DFT results

isolated Ru adatom on 2 ML of pseudomorphic Pd on Mo(110) by transition-state theory on RPBE with r²SCAN+rVV10's prefactor (remark: not checked against measurements; the adatom is metastable, as it's lower once it enters or rearranges the surface; the adatom is partly embedded, or the surface buckles under it; probably depends on the cell's size; the added element's arrangement is assumed) → site-to-site jump frequency per path along the easiest direction at 25 °C 8.1 s⁻¹, site-to-site jump frequency per path along the easiest direction at 100 °C 1800 s⁻¹, site-to-site jump frequency per path along the easiest direction at 250 °C 810000 s⁻¹, site-to-site jump frequency per path along the easiest direction at 400 °C 2.4e+07 s⁻¹
a single Mo adatom on Ru(0001) with a quarter monolayer of S by transition-state theory on RPBE (remark: not checked against measurements; the added element's arrangement is assumed; the prefactor is assumed, and may be tenfold off) → site-to-site jump frequency per path along the easiest direction at 25 °C 0.073 s⁻¹, site-to-site jump frequency per path along the easiest direction at 100 °C 58 s⁻¹, site-to-site jump frequency per path along the easiest direction at 250 °C 130000 s⁻¹, site-to-site jump frequency per path along the easiest direction at 400 °C 9.5e+06 s⁻¹